DFT results

Calculations on Mg1 S1 (F-43m) with PET-MAD-S 1.6 (machine-learned potential) yield a G_VRH of 20.69 GPa, a VRH Young's modulus of 55.45 GPa, a second-order elastic constant C11 of 72.72 GPa, a second-order elastic constant C12 of 50.51 GPa, a second-order elastic constant C44 of 31.34 GPa and a Poisson's ratio (Hill) of 0.340.
Calculations on Cd1 Ga1 Sb1 Te1 (R3m) with PET-OMAD-S (machine-learned potential) yield a G_VRH of 20.90 GPa, a VRH Young's modulus of 53.64 GPa, a second-order elastic constant C11 of 71.02 GPa, a second-order elastic constant C12 of 24.43 GPa, a second-order elastic constant C13 of 24.55 GPa and a second-order elastic constant C33 of 82.21 GPa.